Computed values

Formula; Symmetry; Case; Method; Remark; Highest optical phonon frequency at Γ [1/cm]
MgPtCuGa; F4̄3m, No. 216; -; r2SCAN meta-GGA; without LO-TO splitting; 296
La₂RuRhGe₂; P4̄m2, No. 115; -; PET-OMat-S (machine-learned potential); without LO-TO splitting; 224
SnGe2SiSe8; P-4; -; DFT (PBEsol); without LO-TO splitting; 429
InGaAl₂N₄; I4̄2m, No. 121; (001) plane strained biaxially by -1.2%; r2SCAN meta-GGA; without LO-TO splitting; 692
wolframite-type gallium tantalate; P2/c, No. 13; uniaxially strained by +0.5% along [100]; r2SCAN meta-GGA; without LO-TO splitting; 839
Zr₅In; Cmmm, No. 65; -; HSE06 hybrid DFT; without LO-TO splitting; 189
AuInAg₂; P4/mmm, No. 123; -; PET-OMat-S (machine-learned potential); without LO-TO splitting; 134
Zr₃HfZn₄; P4/mmm, No. 123; -; MACE-MPA-0 (machine-learned potential); without LO-TO splitting; 184
Mg2Al2Te4Se; P-3m1; -0.5% uniaxial strain along [1-100]; rVV10; without LO-TO splitting; 390
HfFeNiSi₂; I4̄m2, No. 119; -2.4% strain along [001], no Poisson relaxation; r2SCAN meta-GGA; without LO-TO splitting; 567
NiCu₂Sn₄; C2/m, No. 12; -; HSE06 hybrid DFT; without LO-TO splitting; 233
MoPtAl₂; P4/mmm, No. 123; -; HISS; "doubtful: differences from other cells or methods may come from unequal k-meshes, smearings or other settings; without LO-TO splitting"; 360
Ge₅Si₃C₆; Cm, No. 8; -; PET-MAD-S 1.6 (machine-learned potential); without LO-TO splitting; 859
Zr2PtH2; I4/mmm; -; vdW-DF2; without LO-TO splitting; 1112
Sr₂SiO₄ (strontium orthosilicate); P2₁/m, No. 11; -; DFT (PBEsol); without LO-TO splitting; 898
LaAgNiZn; R3m, No. 160; -; PET-OMat-S (machine-learned potential); without LO-TO splitting; 185
ZrRuCl₆; P31m, No. 157; -; r²SCAN+rVV10; without LO-TO splitting; 344
Au₂CdSiTe₄; I4̄2m, No. 121; -; DFT (PBEsol); without LO-TO splitting; 327
InGa₄AlAs₆; P3m1, No. 156; -; r2SCAN meta-GGA; without LO-TO splitting; 370
InSiTe2S; C2; -; r²SCAN+D3(BJ); without LO-TO splitting; 530
Pd₂AuZn₃; P4/mmm, No. 123; -; HSE06 hybrid DFT; without LO-TO splitting; 196
Ba₂SrTeO₆; R3̄, No. 148; -; DFT (PBEsol); without LO-TO splitting; 710
TiSiC2; P-4m2; +1% uniaxial strain along [001]; r2SCAN meta-GGA; without LO-TO splitting; 825
WO₂ (tungsten dioxide); Fm3̄m, No. 225; -; r2SCAN meta-GGA; without LO-TO splitting; 553
Ta3Pd2; I4/mmm; +2% biaxial strain in the (001) plane; r2SCAN meta-GGA; without LO-TO splitting; 179
RaSrSTe; R3m, No. 160; -; DFT (PBEsol); without LO-TO splitting; 175
In₂Te; R3̄m, No. 166; at a pressure of 8 GPa; r2SCAN meta-GGA; without LO-TO splitting; 161
ZrSi2; Cmcm; -1% biaxial strain in the (001) plane; r2SCAN meta-GGA; without LO-TO splitting; 457
ZnCd₄S₂Te₃; R3m, No. 160; -; r2SCAN meta-GGA; without LO-TO splitting; 305
Pd₇Ag; Fm3̄m, No. 225; -; HSE06 hybrid DFT; without LO-TO splitting; 223
LaCo₂SiGe; I4mm, No. 107; -; DFT (PBEsol); without LO-TO splitting; 385
MgTa₂O₆ (magnesium tantalate); C2/m, No. 12; -; DFT (PBEsol); without LO-TO splitting; 854